DFT results

| crystal | space group | system | method | remark | result |
|---|---|---|---|---|---|
| C2H12F6N2Si (bis(methylammonium) hexafluorosilicate) | C2/c, no. 15 | under 3 GPa pressure | HSE06+D3(BJ) | doubtful: this method may have relaxed the cell to another structure than the given one | volume 8 Å³/atom |
| IrAg2Br6 | Fm-3m, no. 225 | - | PET-OMat-S (machine-learned potential) | - | formation energy -0.2 eV/atom |
| CaFe2B2 | I4/mmm | - | DFT-r2SCAN | - | bulk modulus 94 GPa |
| Pb2SrBr6 | R-3m, no. 166 | - | r2SCAN0 | - | theoretical smallest direct gap 4.467 eV |
| B2PSb | I-42d, no. 122 | lattice fixed to that of B2PAs | DFT-HSE06 | - | theoretical smallest direct gap 1.512 eV; shear modulus (Hill average) 150.7 GPa; Young's modulus (Hill average) 371.6 GPa; elastic constant C11 380.3 GPa; elastic constant C12 158.2 GPa; elastic constant C13 158.4 GPa |
| ReMnSr2O6 | Fm-3m, no. 225 | under 16 GPa pressure | BEEF-vdW | doubtful | density of states within about 0.2 eV of the Fermi level 0.308 states/eV per atom; spin polarisation near the Fermi level -11.07 %; largest spin moment on one atom 2.651 μB |
| C8H9NOS | P-1, no. 2 | under 1.5 GPa pressure | HSE06+D3 | - | theoretical smallest direct gap 4.519 eV; hole mass (harmonic mean over directions) 2.288 m_e |
| Pt2Au7 | P-31m, no. 162 | - | DFT-r2SCAN | - | formation energy 0.0 eV/atom |